Compound & Space group & Method & Remark & Magnetization M [μB/atom] \\
\hline
tetragonal FeLa2Mn3Si4 & P-4m2, No. 115 & r2SCAN meta-GGA & - & 0.27 \\
rhombohedral AsNbO24P6Sn2 & R3, No. 146 & r2SCANh & - & 0.00 \\
Dy2MgSe4 & Fd-3m & r2SCAN meta-GGA & 4f moments left out & 0.00 \\
tetragonal InS & I4/mmm, No. 139 & HSEsol & - & 0.00 \\
orthorhombic K3Se4Ta & Pnma, No. 62 & r2SCAN+rVV10 & - & 0.00 \\
monoclinic KO8V3 & P2_1/m, No. 11 & r2SCAN+rVV10 & - & 0.00 \\
orthorhombic N2SiZr4 & Cmcm, No. 63 & r2SCAN meta-GGA & - & 0.00 \\
hexagonal AsCa & P-62m, No. 189 & r2SCAN+rVV10 & - & 0.00 \\
monoclinic Mo15O64TeZr8 & Cm, No. 8 & rev-vdW-DF2 & - & 0.00 \\
CuZnAuSnS4 & I-4 & r2SCAN+rVV10 & - & 0.00 \\
Mg3(BO3)(OH)3 & P63/m & r2SCAN meta-GGA & - & 0.00 \\
cubic P27PtZr26 & Fm-3m, No. 225 & r2SCAN meta-GGA & - & 0.00 \\